Computed values

crystal; symmetry; system; method; remark; result; expt.
ZrTi3VN5 (zirconium titanium vanadium nitride); I4mm; (110) facet, 4.3 Å film; PBE; -; "mean density of states in a window of roughly ±0.2 eV centred on E_F 0.621 states/eV per atom; spin polarization near E_F 12.94 %; maximum local spin moment 0.381 μB"; -
TiNbRu2 intermetallic; Fm-3m; (110) facet, 6.6 Å film; r²SCAN; -; WF 4.58 eV; -
Ti4IrNi3Si4 (titanium iridium nickel silicide); Pm; neutral nickel-site vacancy (site 1 of 3), 24-atom cell; r²SCAN; -; mean density of states in a window of roughly ±0.4 eV centred on E_F 0.631 states/eV per atom; -
ordered Cd0.5Zn0.5Se; P3m1; (11-20) facet, 4.2 Å film; PBE0@PBE; -; electron affinity (EA) 3.10 eV; -
PtAu intermetallic; P-6m2; -; PBEsol; -; "mean density of states in a window of roughly ±0.2 eV centred on E_F 0.506 states/eV per atom; mean Fermi velocity ⟨v_F⟩ 7.236 10⁵ m/s"; -
LaMnSi (lanthanum manganese silicide); P4/nmm; indium replacing silicon, 25% In; r²SCAN; doubtful: it relaxed to a cell whose proportions differ from the given one's by over 8%; "mean density of states in a window of roughly ±0.4 eV centred on E_F 0.608 states/eV per atom; spin polarization near E_F -21.34 %; total magnetic moment per cell 14.67 μB; maximum local spin moment 3.820 μB"; -
demicheleite-(Br) (BiSBr); Pnma; neutral Br-on-S antisite, 24-atom cell, from the pure elements; SevenNet-0+D3(BJ) (machine-learned potential); -; ΔE_f -0.29 eV; -
ordered TiBr1.5Cl2.5; P1; -; vdW-DF-cx; doubtful; effective mass of electrons 3.48 m₀; -
monoclinic HfO2; P21/c; (010) surface, 5.2 Å film; r²SCAN; -; ionization potential (IP) 4.01 eV; -
Ni2GaAs; Pmc21; (010) surface, 17.0 Å film; PBEsol; -; surface formation energy 1.57 J/m²; -
Zr4CAs4; I4/mmm; (100) facet, 4.6 Å film; PBEsol; -; ionization potential (IP) 4.35 eV; -
Hf5ZrCN5; Cm; -; r²SCAN; -; E_f -1.89 eV/atom; -
Ca4Sb2Se; P-6m2; -; PBEsol; -; atomic volume 34.0 Å³ per atom; -
TiNbGa2 intermetallic; Pmmm; -; rev-vdW-DF2; -; calculated electronic band gap 0.00 eV; -
GaAl2N3; P3m1; neutral Al-on-Ga antisite, under +2% of biaxial strain in the (0001) plane ({111} on the underlying cubic axes), 24-atom cell, from the pure elements; PET-OMat-S (machine-learned potential); -; ΔE_f -1.81 eV; -
full-Heusler MnCo2Ge; -; (110) facet, 4.0 Å film; PBEsol; -; total magnetic moment per atom 1.14 μB per atom; -
SnPt2Se6 (tin platinum selenide); P-3m1; neutral selenium-site vacancy (site 1 of 3), 36-atom cell; r²SCAN+D3(BJ); doubtful: the average over energy may be far from the value at the Fermi level itself, and can even change the other way; mean density of states in a window of roughly ±0.4 eV centred on E_F 0.202 states/eV per atom; -
Heusler ScCu2In; Fm-3m; (110) facet, 6.8 Å film; r²SCAN; doubtful: it includes the strain energy of another functional's geometry; surface formation energy 1.42 J/m²; -
yttrium scandate; P-1; -; HSE03; -; "calculated widest band gap in the vicinity of the Fermi level 5.524 eV; calculated energy gap between occupied and unoccupied states 5.524 eV"; YScO3 (phase not stated): band gap 5.8 eV (film, co-sputtered on Ge)
Ga4TeSeS2; -; 2D form; LDA; -; "cell length a 3.703 Å; average distance from each atom to its closest neighbor 2.410 Å; thickness d from the bottommost to the topmost atom 4.850 Å; average distance d_avg from Se to the 3 nearest atoms 2.424 Å; average distance d_avg from Te to the 3 nearest atoms 2.580 Å"; -
HgLi3 intermetallic; Fm-3m; -; LDA; -; mean density of states in a window of roughly ±0.4 eV centred on E_F 0.432 states/eV per atom; -
W3Mo; Immm; -; SevenNet-l3i5 (machine-learned potential); -; atomic volume 16.1 Å³ per atom; -
MgCdSn2O6 (magnesium cadmium tin oxide); R3; -; SevenNet-l3i5+D3(BJ) (machine-learned potential); -; bulk modulus 139 GPa; -
wolframite-type ScNbO4; P2/c; -; MACE-MPA-0 (machine-learned potential); -; atomic volume 12.1 Å³ per atom; -
MgCd4ZnSe6 (magnesium cadmium zinc selenide); Pm; neutral selenium-site vacancy (site 2 of 6), 24-atom cell; LDA; -; "mean outward NN displacement Δr around the defect -0.302 Å; maximum host-atom displacement 0.709 Å"; -
InGa2Al3N6 (indium gallium aluminum nitride); Cm; neutral aluminum-site vacancy (site 1 of 3), 36-atom cell; PBE; -; "mean outward NN displacement Δr around the defect 0.237 Å; maximum host-atom displacement 0.291 Å"; -
Zn3STe2; I-4m2; -; LDA; -; E_f -0.54 eV/atom; -
manganese telluride; P-3m1; zinc replacing manganese, under -3% of biaxial strain in the (0001) plane, 1 in 18; PBEsol; doubtful: it includes the strain energy of another functional's geometry; energy of substitution 0.05 eV; -
InN; F-43m; (110) surface, 5.4 Å film; PBE; -; surface formation energy 1.32 J/m²; -
KCrS2; R-3m; (11-20) surface, 3.6 Å film; r²SCAN; -; surface formation energy 0.43 J/m²; -
Na4MgCdCl8; P2/m; -; LDA; -; directional harmonic mean hole mass ⟨1/m_h*⟩⁻¹ 1.494 m₀; -
TiSn2S6 (titanium tin sulfide); C2/m; 2D form, 1 layer; GLLB-SC; -; effective mass of electrons 0.82 m₀; -